harmonic transition-state theory on r²SCAN+rVV10//rev-vdW-DF2 predicts that the splitting of SiH₃CH₃* into CH₃* and SiH₃* on the silicon-terminated (101̄2) face of TaSi₂ already carrying 17.7 adsorbed tantalum atoms per square nanometer (1.53 nm² cell) (remark: the same calculation in rev-vdW-DF2 missed its lab check on clean surfaces' barriers; the layer has a lower arrangement that the search missed; the barrier may be too high, as the path starts above the reactants' lowest state) has a log10 of the reaction probability per collision from the gas (300 °C) of 0.0.
harmonic transition-state theory on optB88-vdW//rev-vdW-DF2 predicts that the reaction Ru(PhEt)(chd)* → Ru(PhEt)* + chd* on Ru(10-15) precovered with 11.8 H per nm² (1.69 nm² cell, PhEt: ethylbenzene, chd: 1,3-cyclohexadiene) (remark: the same calculation in rev-vdW-DF2 missed its lab check on clean surfaces' barriers; the barrier may be far too high, as the top wasn't joined to the reactant; any barrier to entering the layer is left out; no saddle, as the path falls straight to the products; may be too fast, as any rise to the separated fragments isn't counted) has a log10 of the reaction probability per collision from the gas (300 °C, if the layer doesn't block it) of 0.0.
harmonic transition-state theory on r²SCAN+rVV10//rev-vdW-DF2 gives the reaction RhCl(CO)₂* → Rh(CO)₂* + Cl* on Si-terminated MnP-type RhSi(011) (axes b < a < c) precovered with 7.6 I per nm² (1.58 nm² cell) (remark: the same calculation in rev-vdW-DF2 missed its lab check on clean surfaces' barriers; any barrier to entering the layer is left out; the saddle is mainly another motion than the bond's breaking; may be too fast, as any rise to the separated fragments isn't counted) a log10 of the reaction probability per collision from the gas (300 °C, if the layer doesn't block it) of -4.5.
harmonic transition-state theory on rev-vdW-DF2 gives AlH(CH₃)₂* → Al(CH₃)₂* + H* on Br-precovered, Al-terminated Al₃Ti(110) (8.6 Br/nm²) (1.4 nm² cell) (remark: this method missed its lab check on clean surfaces' barriers; the layer has a lower arrangement that the search missed; the surface itself rearranges; counts from the reactant's rearranged layer; may include a further rebuilding of the surface; a lower path, on which other bonds change too, may exist; any barrier to entering the layer is left out) a log10 of the reaction probability per collision from the gas (300 °C, if the layer doesn't block it) of -0.9.
harmonic transition-state theory on optB88-vdW//rev-vdW-DF2 gives the splitting of Al(C₂H₅)₃* into Al(C₂H₅)₂* and C₂H₅* on the aluminum-terminated (110) face of Al₃Ta already carrying 5.7 adsorbed bromine atoms per square nanometer (1.4 nm² cell) (remark: the same calculation in rev-vdW-DF2 missed its lab check on clean surfaces' barriers; the barrier may be far too high, as the path may not begin at the reactant's lowest pose; the layer rearranges into a higher form than its reference, and a lower one may exist; any barrier to entering the layer is left out; only an estimate, as no saddle converged; may be too fast, as any rise to the separated fragments isn't counted) a log10 of the reaction probability per collision from the gas (300 °C, if the layer doesn't block it) of 0.0.
harmonic transition-state theory on rev-vdW-DF2 predicts that the reaction H2O* → OH* + H* on Rh(111) precovered with 2.5 Me-amd per nm² (1.57 nm² cell, Me-amd: N,N'-dimethylacetamidinate) (remark: this method missed its lab check on clean surfaces' barriers; any barrier to entering the layer is left out) has a log10 of the reaction probability per collision from the gas (300 °C, if the layer doesn't block it) of -4.4.
harmonic transition-state theory on RPBE//rev-vdW-DF2 gives the reaction Ni(CH2CHCH2)(Cp)* → Ni(Cp)* + CH2CHCH2* on Ni/Si-terminated NiSi(111) precovered with 4.3 I per nm² (1.16 nm² cell) (remark: the layer rearranges into a higher form than its reference, and a lower one may exist; any barrier to entering the layer is left out; may be too fast, as any rise to the separated fragments isn't counted) a log10 of the reaction probability per collision from the gas (300 °C, if the layer doesn't block it) of -25.1.
harmonic transition-state theory on optB88-vdW//rev-vdW-DF2 predicts that SiH₂I₂* → SiH₂I* + I* on Br-precovered, Si-terminated Mo₃Si(110) (7.4 Br/nm²) (1.35 nm² cell) (remark: the same calculation in rev-vdW-DF2 missed its lab check on clean surfaces' barriers; the layer rearranges into a higher form than its reference, and a lower one may exist; any barrier to entering the layer is left out) has a log10 of the reaction probability per collision from the gas (300 °C, if the layer doesn't block it) of -16.0.
harmonic transition-state theory on r²SCAN+rVV10//rev-vdW-DF2 gives the reaction N2H4* → NH2NH* + H* on Ir(111) precovered with 2.9 PF3 per nm² (1.03 nm² cell) (remark: the same calculation in rev-vdW-DF2 missed its lab check on clean surfaces' barriers; any barrier to entering the layer is left out) a log10 of the reaction probability per collision from the gas (300 °C, if the layer doesn't block it) of 0.0.
harmonic transition-state theory on RPBE//rev-vdW-DF2 gives the reaction SiH2Cl2* → SiHCl2* + H* on Si-terminated IrSi(011) (axes b < a < c) precovered with 7.6 Si per nm² (1.57 nm² cell) a log10 of the reaction probability per collision from the gas (300 °C) of -8.7.
harmonic transition-state theory on RPBE//rev-vdW-DF2 gives the reaction Mo(CH2CHCH2)Cp(CO)2* → Mo(CH2CHCH)Cp(CO)2* + H* on Mo(110) precovered with 9.1 NH per nm² (1.75 nm² cell) (remark: the layer has a lower arrangement that the search missed; the layer rearranges into a higher form than its reference, and a lower one may exist; may be too fast, as any rise to the separated fragments isn't counted) a log10 of the reaction probability per collision from the gas (300 °C, if the layer doesn't block it) of -21.4.
harmonic transition-state theory on RPBE//rev-vdW-DF2 predicts that Al(N(CH₃)₂)2(Cp)* → Al(N(CH₃)₂)(Cp)* + N(CH₃)₂* on the Al/Ru-terminated RuAl(110) surface has a log10 of the reaction probability per collision from the gas (300 °C) of -6.6.